First-principles data

When the cubic Zr4C3N(100) surface (space group Pm-3m, #221) (Zr2C2-terminated, with Zr2CN beneath) is calculated with r2SCAN, the work function φ is 3.53 eV.
When the (130) surface of Co5Si (space group Pmmn) (ending in Co5Si over Co5Si) is calculated with r2SCAN, the work function φ is 4.97 eV.
We ran r2SCAN on the (100) surface of NiV2S4 (space group C2/m) (ending in S over S and V) and found that its work function φ is 6.05 eV.
When the cubic Ni2AlO4(110) surface (space group Fd-3m, #227) (terminated by a half layer of NiO2, with NiAlO2 beneath) is calculated with r2SCAN, the work function φ is 6.20 eV.
When the L10 PtZn(101) surface (PtZn-terminated, with PtZn beneath) is calculated with r2SCAN, the work function φ is 5.02 eV.
We ran r2SCAN on the monoclinic Ca13Al14(110) surface (space group C2/m, #12) (CaAl2-terminated, with Ca beneath) and found that its work function φ is 3.16 eV.
When the tetragonal YBi2Cu2O4Se2(105) surface (space group I4/mmm, #139) (O-terminated, with Cu, O and Se beneath) is calculated with r2SCAN, the work function φ is 4.93 eV.
When the tetragonal HfAu2(110) surface (space group I4/mmm, #139) (HfAu2-terminated, with HfAu2 beneath) is calculated with r2SCAN, the work function φ is 4.50 eV.
When the monoclinic Zr5N2(20-1) surface (space group C2/c, #15) (terminated by 2 N, with 2 Zr beneath) is calculated with r2SCAN, the work function φ is 4.28 eV.
We ran r2SCAN on the (10-11) surface of LaY2Cu2Al7 (space group R-3m) (ending in half a plane of La over Al) and found that its work function φ is 3.11 eV.
We ran r2SCAN on the cubic Pd2MnIn(111) surface (space group Fm-3m, #225) (Pd-terminated, with In beneath) and found that its work function φ is 4.37 eV.
We ran r2SCAN on the orthorhombic Cr3C2(001) surface (space group Cmcm, #63) (terminated by a half layer of CrC, with Cr beneath) and found that its work function φ is 4.36 eV.
When the hexagonal La7Pt3(10-11) surface (space group P63mc, #186) (Pt-terminated, with 2 La (out of 3 La) and 2 La beneath) is calculated with r2SCAN, the work function φ is 2.77 eV.
We ran r2SCAN on the orthorhombic Li4Si2H(010) surface (space group Cmmm, #65) (Li2H-terminated, with Li beneath) and found that its work function φ is 2.14 eV.
When the CsCl-type MgRh(100) surface (space group Pm-3m, #221) (Mg-terminated, with Rh beneath) is calculated with r2SCAN, the work function φ is 3.08 eV.
When the tetragonal Eu3Ag2(310) surface (space group P4/mbm, #127) (Ag-terminated, with 2 Eu beneath) is calculated with r2SCAN, the work function φ is 2.79 eV.